Calculated properties

crystal & space group & system & observed & functional & calculated Eg [eV] \\
\hline
orthorhombic LiO₂ (lithium oxide) & No. 66 & - & - & HSE06 & 2.5 \\
orthorhombic NaSbO₃ & No. 63 & - & NaSbO3 (ilmenite, R-3): band gap 3.6 eV & DD-RSH-CAM with spin-orbit coupling & 5.6 \\
rhombohedral GeTeSe₄ & No. 166 & - & - & r²SCAN+rVV10 & 0.0 \\
Co2GeS4 & Pnma & - & - & HSE06 & 0.0 \\
monoclinic SrBC₂ & No. 12 & - & - & HSE06 & 1.4 \\
monoclinic Sr₃GaSb₃ (strontium gallium antimonide) & No. 12 & no spin & - & r2SCAN & 0.4 \\
monoclinic Sr₃SnOS₄ & No. 8 & - & - & r2SCAN & 0.7 \\
tetragonal LiMnO₂ (lithium manganese oxide) & No. 122 & - & - & HSE06 & 2.3 \\
rhombohedral Cs₂K₂Tc₂O₃(PO₄)₂ & No. 166 & - & - & HSE06 & 2.9 \\
trigonal CoSbF₆ & No. 143 & - & - & r²SCAN+U+rVV10 & 3.6 \\
orthorhombic Gd₂Mg₂O₅ (gadolinium magnesium oxide) & No. 63 & - & - & r2SCAN & 3.6 \\
hexagonal WRe₆C₃N & No. 186 & - & - & r2SCAN & 0.0 \\
rhombohedral K₃Ir₂O₆F₃ & No. 167 & - & - & HSE06 & 2.4 \\
orthorhombic MoB₂O₆ & No. 31 & - & - & r2SCAN & 3.0 \\
rhombohedral AlTiS₃ (aluminum titanium sulfide) & No. 155 & no spin & - & r²SCAN+rVV10 & 0.0 \\
orthorhombic W₂NiC₂ (tungsten nickel carbide) & No. 25 & - & - & r2SCAN & 0.0 \\